Calculated properties

Task: estimate the r2SCAN meta-GGA result for Ca5AgZn4 (P4/mmm).
Answer: mean atomic volume 24.5 Å³/atom

Task: estimate the r2SCAN meta-GGA result for La2Zr3Sn4 (P21/c).
Answer: mean atomic volume 26.5 Å³/atom

Task: estimate the r2SCAN meta-GGA result for AgIn2SbO6 (R3).
Answer: mean atomic volume 13.0 Å³/atom

Q: What does r2SCAN meta-GGA give for ZrNiZn4 (Pmma)?
A: The mean atomic volume is 14.8 Å³/atom.

Task: estimate the r2SCAN meta-GGA result for ordered Cs0.5Rb0.5IO3 (Pm).
Answer: mean atomic volume 19.7 Å³/atom

Q: What does r2SCAN meta-GGA give for Au4SnSb3 (Pm-3m)?
A: The mean atomic volume is 23.1 Å³/atom.

Q: What does r2SCAN+rVV10 give for Ba2AuBi2 (C2/m)?
A: The mean atomic volume is 36.0 Å³/atom.

Task: estimate the r2SCAN meta-GGA result for Sc2MgIr2 (Immm).
Answer: mean atomic volume 18.2 Å³/atom